{"compound": "freestanding (-101)-oriented monoclinic HfO2 (P21/c) thin film with a thickness of 8 cation layers", "system": "HCl uptake: 1 per 35 Å² per face", "method": "LDA on r2SCAN+rVV10 geometries", "remark": "not checked against measurements; sensitive to the arrangement of H", "abs. face-to-face vacuum-level offset [eV]": 0.01}
{"compound": "freestanding (010)-oriented monoclinic Hf0.5Zr0.5O2 (P21/c) thin film with a thickness of 6 cation layers", "system": "alternating Hf/Zr layers, coverage of 3 H2O per 27 Å² surface cell on each side", "method": "PBEsol on r2SCAN+rVV10 geometries", "remark": "not checked against measurements; some molecules are loosely bound and turn easily; sensitive to the arrangement of H", "abs. face-to-face vacuum-level offset [eV]": 0.06}
{"compound": "slab model of the orthorhombic Pbcn ZrO2 (101) surface (free-standing, 8 cation layers)", "system": "reference cell for hkl: 5.0 × 5.6 × 5.2 Å, adsorbate loading per face: 3 H2O per 41 Å²", "method": "r2SCAN+rVV10", "remark": "not checked against measurements; the Pbcn crystal isn't quite a minimum; sensitive to the arrangement of H", "abs. face-to-face vacuum-level offset [eV]": 0.00}